First-principles data

## amorphous HfO2 with 6.7 OH/nm², reaction MoO2Cl2 → MoO2Cl* + Cl* at a full inhibitor layer of 3-hexyne (bound by hexyne + H* → C6H11*; 2.5 per nm²), less one molecule per cell,, 1.19 nm² of surface per supercell
r2SCAN+rVV10 results
remark: not checked against measurements; in the adsorbed product the ligand only bridges to the surface; one patch of a glass that a learned potential made
reaction energy (from the separated reactants to the adsorbed products): -1.63 eV